First-principles data

With DD-r²SCANH, we obtain for Rb2O8IBr (No. 119) a calculated band gap of 7.11 eV.
Calculations on tin dioxide (No. 12) with LDA yield a calculated band gap of 1.11 eV. In experiments on SnO2 (P42/mnm), the band gap is 3.6 eV (n-type).
Calculations on WMoRuCo3 (No. 160) with r²SCAN yield a calculated band gap of 0.00 eV.
Calculations on Y2BiO2 (No. 139) with vdW-DF3-opt1 yield a calculated band gap of 0.00 eV. Experiment gives Y2BiO2 (I4/mmm) a band gap of 0 eV (a metal, no gap).